compound	space group	case	method	result
Pb2(HF2)(PF6)F2	P-1	(10-1) surface, ending in 2 F over F	r2SCAN+rVV10	computed electronic band gap of the surface 5.80 eV
chalcopyrite CdSnAs2	I-42d	interstitial H	HSE	trap level E_t − E_v (+/0) 0.28 eV; trap depth E_c − E_t (+/0) 0.00 eV